Calculated properties

| Crystal | Symmetry | System | Functional | Remark | Result |
|---|---|---|---|---|---|
| PbSnSSe | Cm, No. 8 | S_Pb^{0} center (site 1 of 2), 36-atom cell, from the pure elements | DFT (PBEsol) | - | defect formation energy 2.08 eV |
| mercury zinc telluride (HgZnTe2) | Pmn21, No. 31 | (100) surface plane, 4.4 Å film | DFT (r2SCAN) | - | ionization potential 5.44 eV |
| TiCu4Al | Cmmm | - | PET-MAD-S 1.6 (machine-learned potential) | - | bulk modulus 140 GPa |
| TaRhCoZn | I-4m2 | neutral Ta vacancy, 32-atom cell, from the pure elements | SOGGA | doubtful: it includes the strain energy of another functional's geometry | defect formation energy 3.74 eV |
| strontium cerium oxide (Sr2CeO4) | Pbam, No. 55 | (010) surface plane, 15.4 Å film | HISS+SOC | - | ionization potential 5.49 eV |
| Mg-Ru-Zn compound Mg3RuZn8 | P3m1, No. 156 | Va_Zn^{0} center (site 1 of 4), 36-atom cell | hybrid DFT (HSE06) | - | density of states within about 0.4 eV of the Fermi level 0.215 states/eV per atom |
| Pd3Pb2Se2 | R-3m | Sb substituting for Pb (6-fold site), 1 in 8 | DFT (r2SCAN) | - | lattice constant a 6.042 Å; lattice constant c 14.44 Å; mean distance from the doped site to its 6 nearest neighbours 2.796 Å; change in volume per atom -0.129 % |
| stannite Cu2ZnGeS4 | I-42m | B substituting for Zn, 1 in 4 | DFT (PBEsol) | - | substitution energy 1.79 eV |
| Ba2SrB2O6 | C2/m, No. 12 | Cu_i^{0} center, 33-atom cell | MS1 | - | calculated widest gap near the Fermi level 3.453 eV; calculated gap between filled and empty levels 0.000 eV |
| Sr-Mg-In-Al compound Sr2MgIn3Al4 | P-4m2, No. 115 | - | rVV10 | - | density of states within about 0.4 eV of the Fermi level 0.291 states/eV per atom |
| Ti-Pt-In compound Ti2Pt9In | P4/mmm, No. 123 | Va_Pt^{0} center (site 2 of 4), 24-atom cell, from the pure elements | DFT (PBEsol) | - | defect formation energy 2.22 eV |
| In3Al5P8 | R3m | neutral P vacancy (site 6 of 8), 48-atom cell | DFT (r2SCAN) | - | calculated widest gap near the Fermi level 0.468 eV; calculated gap between filled and empty levels 0.000 eV |
| InGaS2Se | Cm | (010) surface, 5.7 Å film | DFT (LDA) | - | calculated smallest direct gap 1.654 eV |
| lanthanum rhodium germanide (LaRhGe) | I41md, No. 109 | (110) surface plane, 7.6 Å film | hybrid DFT (HSE06) | - | calculated band gap 0.00 eV |
| HfTiSe3Te | P21/m, No. 11 | Sb_Ti center, 1 in 4 | vdW-DF-cx | doubtful: it includes the strain energy of another functional's geometry | substitution energy 2.91 eV |
| anorpiment (As2S3) | - | Br_S center (site 5 of 6), 1 in 24 | rVV10 | - | net spin moment of the cell 1 μB; largest spin moment on one atom 0.253 μB |